Simulation summary

Within PBEsol, the (111) surface of fluorite-type CoSi2 [Fm-3m] (9.2 Å film) is found to have a surface energy of 1.78 J m-2.